Simulation summary

| Formula | Symmetry | Functional | Energy of formation [eV per atom] | expt. |
|---|---|---|---|---|
| Magnéli phase Ti6O11 | #2 | r2SCAN+U | -3.26 | formation enthalpy -3.1996 eV/atom (298 K) |